DFT results

Calculations on the (100) surface of ScBiO3 (Pnma) (5.8 Å film) with HSE yield a calculated band gap of 3.41 eV.
With r²SCAN, we obtain for In₅N₄P(112̄0) (#160) (5.4 Å thick) a calculated band gap of 0.59 eV.
With HSE, we obtain for Hf₂GaN (#160) a calculated band gap of 0.00 eV.
Calculations on Ti₂NbVO₈(010) (#44) (9.8 Å thick) with r²SCAN (remark: doubtful) yield a calculated band gap of 0.00 eV.